| Formula | Case | Functional | Remark | Areal density of contacts between oxygen in the film and tantalum in the electrode [per nm²] | Shortest O(film)–Ta(electrode) distance [Å] | Mean interfacial bond length between film O and electrode Ta [Å] | Areal density of contacts between zirconium in the film and tantalum in the electrode [per nm²] | Shortest Zr(film)–Ta(electrode) distance [Å] | Mean interfacial bond length between film Zr and electrode Ta [Å] |
|---|---|---|---|---|---|---|---|---|---|
| orthorhombic (Pca2_1) Hf0.5Zr0.5O2(001) ferroelectric capacitor with Ta-terminated TaN(111) electrodes at zero bias | 6 cation planes thick, ordered alloy, rock-salt TaN strained to fit the film, abrupt single-domain model, polarization counted from cubic fluorite, at the interface that the polarization points toward | r2SCAN+rVV10 | not checked against measurements; an electrode reconstructed | 10.1 | 2.01 | 2.14 | 15.1 | 2.89 | 3.31 |